Simulation summary

orthorhombic manganese disilicide (Fddd) by r²SCAN+rVV10 -> volume 11.6 Å³/atom